DFT results

Q: What does HSE03+SOC give for ScTaCo2Bi2 (Pmn21)?
A: The calculated minimum vertical band gap is 0.975 eV.